the gas-phase abstraction RhH(CO)4 + NH2 → Rh(CO)4 + NH3
functional: PW6B95-D3(BJ)//ωB97X-D3(BJ)
remark: the same calculation in ωB97M-V missed its lab check on activation energies
activation enthalpy at 298 K (from separated reactants, doublet path): -4.7 kJ/mol

reaction of Al(C2H5)2(NH2) with NH3 to form Al(C2H5)(NH2)2 and C2H6 in the gas phase
functional: CCSD(T)//ωB97X-D3(BJ)
remark: the same calculation in ωB97M-V missed its lab check on activation energies
activation enthalpy at 298 K (from separated reactants, singlet path): 35.9 kJ/mol

the gas-phase reaction Mo((CH3)3CN)2(N(CH3)2)2 + SiH3OH → Mo((CH3)3CN)2(N(CH3)2)(OSiH3) + HN(CH3)2, second reactant: a molecular model of a lone silanol, in its smallest model; surface modeled: silica
functional: r2SCAN-D4//ωB97X-D3(BJ)
remark: not checked against measurements
activation enthalpy at 298 K (from separated reactants, singlet path): -21.5 kJ/mol

the gas-phase protolysis SiF3OCH3 + CH3OH → SiF2(OCH3)2 + HF
functional: r2SCAN-D4//ωB97X-D3(BJ)
remark: the same calculation in ωB97M-V missed its lab check on activation energies
activation enthalpy at 298 K (from separated reactants, singlet path): 66.9 kJ/mol

the gas-phase silylation Ru(acac)2(CO)2 + SiH2Cl2 → Ru(SiHCl2)(acac)(CO)2 + Hacac, Hacac: acetylacetone (enol), acac: acetylacetonate
functional: ωB97M-V//ωB97X-D3(BJ)
remark: not checked against measurements; part of the path wasn't followed, so the barrier may be higher
activation enthalpy at 298 K (from separated reactants, singlet path): 83.3 kJ/mol

gas-phase abstraction Ti(N(CH3)2)2Cl2 + OH → Ti(CH3NCH2)(N(CH3)2)Cl2 + H2O
functional: PW6B95-D3(BJ)//ωB97X-D3(BJ)
remark: the same calculation in ωB97M-V missed its lab check on activation energies
activation enthalpy at 298 K (from separated reactants, doublet path): -107.7 kJ/mol

protolytic ligand substitution of ZrCl4(g) with CH3CH(CH3)OH(g) that produces Zr(CH3CH(CH3)O)Cl3(g) and releases HCl(g)
functional: CCSD(T)//ωB97X-D3(BJ)
remark: the same calculation in ωB97M-V missed its lab check on activation energies; its basis overbinds saddles with such heavy atoms, so the barrier is probably too low
activation enthalpy at 298 K (from separated reactants, singlet path): -10.6 kJ/mol

gas-phase reaction MoCp2 + C6H5OH → MoH(OC6H5)Cp2, second reactant: a molecular model of a phenolic hydroxyl; surface modeled: an oxidised carbon mask, or a resist
functional: r2SCAN-D4//ωB97X-D3(BJ)
remark: not checked against measurements
activation enthalpy at 298 K (from separated reactants, triplet path): 52.8 kJ/mol

the gas-phase ligand exchange MoHF5 + SiH4 → MoH2F4 + SiH3F
functional: ωB97M-V//ωB97X-D3(BJ)
remark: not checked against measurements; a lower saddle may exist
activation enthalpy at 298 K (from separated reactants, singlet path): 56.2 kJ/mol

reaction of Sn(CH3)4 with CH3CH2OH to form Sn(CH3CH2O)(CH3)3 and CH4 in the gas phase
functional: ωB97M-V//ωB97X-D3(BJ)
remark: this method missed its lab check on activation energies
activation enthalpy at 298 K (from separated reactants, singlet path): 130.5 kJ/mol

reaction of WOCl2I2 with HI to form WOClI3 and HCl in the gas phase
functional: CCSD(T)//ωB97X-D3(BJ)
remark: the same calculation in ωB97M-V missed its lab check on activation energies; its basis overbinds saddles with such heavy atoms, so the barrier is probably too low
activation enthalpy at 298 K (from separated reactants, singlet path): 35.9 kJ/mol

GeH2(CH2CH3)2 + Zn(C2H5)2 → GeH(CH2CH3)3 + ZnH(C2H5) (gas-phase ligand exchange)
functional: PW6B95-D3(BJ)//ωB97X-D3(BJ)
remark: not checked against measurements
activation enthalpy at 298 K (from separated reactants, singlet path): 123.5 kJ/mol

TiH2F2 + SiH4 → TiH3F + SiH3F (gas-phase ligand exchange)
functional: PBE0-D3(BJ)//ωB97X-D3(BJ)
remark: not checked against measurements; the saddle lies below the separated products
activation enthalpy at 298 K (from separated reactants, singlet path): 78.7 kJ/mol

silyl-transfer reaction VCl4 + SiH2Cl2 → V(SiHCl2)Cl3 + HCl in the gas phase
functional: PW6B95-D3(BJ)//ωB97X-D3(BJ)
remark: not checked against measurements; spin-contaminated
activation enthalpy at 298 K (from separated reactants, doublet path): 149.4 kJ/mol

gas-phase abstraction MoHCp(CO)3 + Cl → MoCp(CO)3 + HCl
functional: PW6B95-D3(BJ)//ωB97X-D3(BJ)
remark: the same calculation in ωB97M-V missed its lab check on activation energies
activation enthalpy at 298 K (from separated reactants, doublet path): -95.0 kJ/mol

the gas-phase ligand exchange Rh(acac)(cod) + SiH(CH3)3 → RhH(cod) + Si(CH3)3(OC(CH3)(CHC(CH3)(O))), acac: acetylacetonate, cod: 1,5-cyclooctadiene
functional: r2SCAN-D4//ωB97X-D3(BJ)
remark: not checked against measurements; the saddle lies below the separated products
activation enthalpy at 298 K (from separated reactants, singlet path): 89.7 kJ/mol

reaction of SiH(CH3)3 with CH3CH2OH to form SiH(CH3)2(OCH2CH3) and CH4 in the gas phase
functional: PBE0-D3(BJ)//ωB97X-D3(BJ)
remark: the same calculation in ωB97M-V missed its lab check on activation energies
activation enthalpy at 298 K (from separated reactants, singlet path): 165.0 kJ/mol

WOF4 + SiH2Cl2 → WH(O)F3 + SiHCl2F (gas-phase ligand exchange)
functional: PBE0-D3(BJ)//ωB97X-D3(BJ) (ωB97X-V for some structures)
remark: not checked against measurements
activation enthalpy at 298 K (from separated reactants, singlet path): 71.0 kJ/mol

gas-phase ligand exchange Cu(dmap)2 + SiH(CH3)3 → CuH(dmap) + Si(CH3)3(OCH(CH2N(CH3)2)(CH3)), dmap: 1-dimethylamino-2-propoxide
functional: PBE0-D3(BJ)//ωB97X-D3(BJ)
remark: not checked against measurements; the saddle lies below the separated products
activation enthalpy at 298 K (from separated reactants, doublet path): 37.5 kJ/mol

reaction of SiI2(OCH3)2 with HI to form SiI3OCH3 and CH3OH in the gas phase
functional: PBE0-D3(BJ)//ωB97X-D3(BJ)
remark: the same calculation in ωB97M-V missed its lab check on activation energies
activation enthalpy at 298 K (from separated reactants, singlet path): 73.2 kJ/mol

the gas-phase protolysis VCl4 + CH3OH → V(CH3O)Cl3 + HCl
functional: PW6B95-D3(BJ)//ωB97X-D3(BJ)
remark: the same calculation in ωB97M-V missed its lab check on activation energies
activation enthalpy at 298 K (from separated reactants, doublet path): 17.2 kJ/mol

the gas-phase abstraction Sc(Me-amd)Cp2 + CH3 → Sc(CH3NC(CH2)NCH3)Cp2 + CH4, Me-amd: N,N'-dimethylacetamidinate
functional: PW6B95-D3(BJ)//ωB97X-D3(BJ)
remark: the same calculation in ωB97M-V missed its lab check on activation energies
activation enthalpy at 298 K (from separated reactants, doublet path): 28.8 kJ/mol

gas-phase oxygen transfer Rh(acac)(cod) + N2O → RhO(acac)(cod) + N2, acac: acetylacetonate, cod: 1,5-cyclooctadiene
functional: PW6B95-D3(BJ)//ωB97X-D3(BJ)
remark: the same calculation in ωB97M-V missed its lab check on activation energies; spin-contaminated; a far lower saddle may exist
activation enthalpy at 298 K (from separated reactants, singlet path): 169.9 kJ/mol

gas-phase oxidative addition Pt(CH3)2(COD) + PH3 → PtH(CH3)2(PH2)(COD), cod: 1,5-cyclooctadiene
functional: r2SCAN-D4//ωB97X-D3(BJ)
remark: the same calculation in ωB97M-V missed its lab check on activation energies
activation enthalpy at 298 K (from separated reactants, singlet path): 77.0 kJ/mol